DFT results

crystal; symmetry; case; theory; result
SnSiO4; Cmmm, orthorhombic; +1% biaxial strain in the (010) plane; GGA-PBEsol; electron effective mass m* 0.25 m_e
SiAsCl; Ima2; -; HSE06@PBE; computed electronic band gap 1.72 eV